According to DFT (PBE), Sm3FeAlS7 (space group P63) (remark: 4f levels left out) has a calculated Eg sampled on the k-grid (possibly larger than the full-zone gap, set to 0 when less than 0.1 eV) of 0.00 eV.